Simulation summary

hexagonal Y3CuSiSe7 (space group P63), neutral yttrium-site vacancy, 24-atom supercell by r2SCAN (remark: doubtful: the moment doesn't fit the electron count, so bands are partly filled on this k-mesh) → calculated largest energy gap near the Fermi level 1.962 eV, calculated energy of the lowest unoccupied state relative to the highest occupied state 0.000 eV
cubic LaCu5 (space group F-43m) by HSE06 → DOS within ~0.4 eV of EF 0.370 states/eV per atom